Calculated properties

Co4 Ta6 Ti1 V1 [Amm2] was studied in r2SCAN meta-GGA, where its mean interatomic distance between vanadium and its 15 nearest neighbouring atoms equals 2.929 Å.